Simulation summary

bare Ru(0001) against amorphous Al2O3 having 7.2 F·nm⁻², initial uptake of bis(ethylcyclopentadienyl)ruthenium with no inhibitor, at 10 Pa precursor by transition-state theory on rev-vdW-DF2//r²SCAN+rVV10 (no better than guessing on published processes) (remark: this method missed its lab check on sticking probabilities; first steps on ideal surfaces, not a film's selectivity; one patch of a glass that a learned potential made; the limits are for a further step that takes 1 s or no time; the slab has a lower form; this approach missed its lab check on selectivity; uptake on Ru(0001) may be too high; uptake on fluorinated Al2O3 may be too low) → lower limit of the decadic logarithm of the Ru(0001)/fluorinated Al2O3 uptake rate ratio at 150 °C 35.0, lower limit of the decadic logarithm of the Ru(0001)/fluorinated Al2O3 uptake rate ratio at 250 °C 29.3, lower limit of the decadic logarithm of the Ru(0001)/fluorinated Al2O3 uptake rate ratio at 350 °C 25.3, upper estimate of the decadic logarithm of the uptake-rate ratio of Ru(0001) to fluorinated Al2O3 at 150 °C 43.6, upper estimate of the decadic logarithm of the uptake-rate ratio of Ru(0001) to fluorinated Al2O3 at 250 °C 38.7, upper estimate of the decadic logarithm of the uptake-rate ratio of Ru(0001) to fluorinated Al2O3 at 350 °C 35.3